Calculated properties

We ran r2SCAN + SOC on GeSbTe3 (R-3) (remark: The undoped crystal's own electrons and holes change the coefficient by 10 μV/K or more up to 10¹⁸ per cm³ at 300 K, up to 10¹⁹ at 600 K and up to 10²⁰ at 900 K, and the second set's often at heavier doping and lower temperature too. Those values, of which some even have their sign reversed, hang on the gap, and on giving electrons and holes the same relaxation time. r2SCAN usually makes a gap too narrow. HSE06 gives these bands a gap of 0.34 eV) and found that its undoped Seebeck coefficient (300 K) is -216 μV/K, its undoped Seebeck coefficient (600 K) is -94 μV/K and its undoped Seebeck coefficient (900 K) is -61 μV/K.
We ran HSE06 + SOC on n-type conduction in kalicinite (potassium bicarbonate) and found that its Seebeck coefficient at 900 K (doping 1e+18 per cm³) is -618 μV/K, its Seebeck coefficient at 900 K (doping 1e+19 per cm³) is -420 μV/K, its Seebeck coefficient at 900 K (doping 1e+20 per cm³) is -228 μV/K and its Seebeck coefficient at 900 K (doping 1e+21 per cm³) is -89 μV/K.